DFT results

crystal; space group; method; electron SBH on Al(001) (r2SCAN+rVV10, HSE06 edges) [eV]; hole Schottky barrier at the Al(001) contact from r2SCAN+rVV10 with HSE06 band edges [eV]
Ca2HfGeO6; Cmc2_1; r²SCAN+rVV10 with HSE06's edges; 1.86; 3.52